First-principles data

We ran DFT (r2SCAN) on CsCdTlF4 [I4mm] (on the lattice of CsMgTlF4) and found that its average high-frequency dielectric constant is 2.955, its n_avg (long-wavelength limit, mean over directions) is 1.719 and its birefringence Δn (ne − no) is -0.024. We ran r2SCAN+D3(BJ)-ATM on monoclinic Bi2Ag2RbK3 [Pm] and found that its average high-frequency dielectric constant is 7.348 and its n_avg (long-wavelength limit, mean over directions) is 2.711. When hexagonal CaI2 [P-62m] is calculated with DFT (r2SCAN), the average high-frequency dielectric constant is 4.619, the n_avg (long-wavelength limit, mean over directions) is 2.149 and the birefringence Δn (ne − no) is -0.014. Experiment gives CaI2 (P-3m1) a refractive index of 1.8 (at 410 nm). We ran DFT (PBEsol) on Pb2Se3S [Pm] (remark: doubtful) and found that its average high-frequency dielectric constant is 14.25 and its n_avg (long-wavelength limit, mean over directions) is 3.775.